ordered InAs0.5Sb0.5 in Pmm2 was studied in GGA-PBEsol, where its bulk elastic modulus equals 48 GPa.

Within MS0, AgAsCO in P2_1/m (remark: doubtful: it includes the strain energy of another functional's geometry) is found to have a formation enthalpy of 0.0 eV per atom.

LiGaF4 in Cmmm was studied in GGA-PBEsol, where its bulk elastic modulus equals 59 GPa.

Within GGA-PBEsol, SrZn3 in R-3m is found to have a bulk resistivity at room temperature of 17 μΩ cm.

Within HSE, ordered Sn0.25Si0.25Ge0.5 in P3m1 ((0001) biaxial strain, ε = +1%) is found to have a density of states N(E) averaged over approximately EF ± 0.2 eV of 0.016 states/eV per atom.

Hf2TiRh9 in P-3m1 was studied in PET-OMAD-S (machine-learned potential), where its shear modulus (VRH average) equals 113.8 GPa, its VRH Young's modulus equals 291.4 GPa, its C11 equals 399.9 GPa, its C12 equals 144.9 GPa, its C13 equals 119.2 GPa and its C33 equals 424.2 GPa.

BaMgTe2 in P4/mmm was studied in GGA-PBEsol (remark: doubtful: the cell and its end members may not have kept one structure), where its mixing energy relative to BaTe and MgTe in the Fm-3m structure equals 230.8 meV per atom.

Within rev-vdW-DF2, La4PAsSb2 in P2/m is found to have a density of states N(E) averaged over approximately EF ± 0.2 eV of 0.139 states/eV per atom.

Mg7Ga in P-6m2 was studied in GGA-PBEsol, where its atomic volume equals 21 Å^3/atom.

Bi2S2BrI in Pmm2 was studied in DSH+SOC, where its computed energy band gap equals 1.4 eV.

Within GGA-PBEsol, L12 Pt3Ag in Pm-3m (-1.6% uniaxial strain along [001]) (remark: without LO-TO splitting) is found to have a highest Γ-point phonon frequency of 209 cm^-1.

K2TlTaSe4 in I-42m ((001) biaxial strain, ε = -3.6%) was studied in PET-OMat-S (machine-learned potential), where its ΔE vs. the undeformed cell equals 10.31 meV per atom and its direction-averaged in-plane stress σip (positive for tension) equals -1.460 GPa.

Within HSE, ScCo2Ag in P4/mmm (remark: doubtful: it relaxed to a cell whose proportions differ from the given one's by over 8%) is found to have a computed energy band gap of 0.0 eV.

Within PET-MAD-S 1.6 (machine-learned potential), Cd6SSe4Te in P3m1 is found to have a formation enthalpy of -0.7 eV per atom.

Within PET-OMat-S (machine-learned potential), Fe5CoTe6 in R-3 is found to have a bulk elastic modulus of 34 GPa.

ordered Ta0.5Nb0.5Mo in Pm was studied in vdW-DF-cx, where its density of states N(E) averaged over approximately EF ± 0.2 eV equals 0.654 states/eV per atom and its ⟨vF⟩ equals 6.114 10⁵ m/s.